DFT results

ZrNiCuSi2 (I-4m2, tetragonal) was studied in SOGGA, where its formation energy from the elements equals -0.80 eV/atom.